Task: estimate the r2SCAN result for Eu2O2Cl (P-3m1, No. 164).
Answer: volume 19 Å³/atom

Q: What does r2SCAN+rVV10 give for Fr6SnBr8 (R-3, No. 148)?
A: The electrons per atom (filled shells, Sn 5s) is 2.0, the band centre from the valence band top (filled shells, Sn 5s) is -4.66 eV, the electrons per atom (filled shells, Sn 5p) is 1.4, the electrons per atom (filled shells, Br 4p) is 5.7 and the band centre from the valence band top (filled shells, Br 4p) is -1.53 eV.

Q: What does r2SCAN+rVV10 give for La6Ga2NF (Fm-3m)?
A: The interband ε2 (0.5 eV) is 42, the interband ε2 (0.75 eV) is 34, the interband ε2 (1 eV) is 29, the interband ε2 (1.25 eV) is 26, the interband ε2 (1.5 eV) is 28 and the interband ε2 (2 eV) is 20.

Q: What does r2SCAN give for CsCl-type LiAg?
A: The mean Bader charge (Li) is 0.85 e and the mean Bader charge (Ag) is -0.85 e.

Task: estimate the r2SCAN result for Zr2PtGa2 (C2/m, No. 12).
Answer: states at Fermi level with spin-orbit coupling 0.78 per eV per atom

Q: What does r2SCAN give for La2TiPdAs2O2 (P-4m2)?
A: The calculated least direct gap is 0.36 eV.

Q: What does HSE06 give for Dy2Te5O13 (P-1, No. 2) (remark: 4f levels left out)?
A: The calculated band gap is 4.2 eV.

Q: What does r2SCAN give for ScAgSn2 (P4/mmm)?
A: The interband ε2 (0.5 eV) is 86, the interband ε2 (0.75 eV) is 45, the interband ε2 (1 eV) is 39, the interband ε2 (1.25 eV) is 29, the interband ε2 (1.5 eV) is 24 and the interband ε2 (2 eV) is 24.

Q: What does r2SCAN give for MgHfPt2 (Cmcm, No. 63)?
A: The reflectance (450 nm) is 34 %, the reflectance (550 nm) is 56 %, the reflectance (633 nm) is 68 % and the reflectance (650 nm) is 70 %.

Q: What does r2SCAN give for ZnAl4As4Se (R3m, No. 160)?
A: The mean electron mass is 0.37 m_e.

Task: estimate the r2SCAN+rVV10 result for Am2Se2S (Cmcm, No. 63).
Answer: sizes of spin moments (with spin-orbit coupling, Se) 0.18 μB, sizes of spin moments (with spin-orbit coupling, S) 0.15 μB and net spin moment (with spin-orbit coupling) 11.71 μB per formula unit

Task: estimate the r2SCAN result for Fr2ThO3 (C2/m, No. 12).
Answer: electron mass (along a) 0.30 m_e, electron mass (along b) 0.34 m_e and electron mass (normal to the ab plane) 0.51 m_e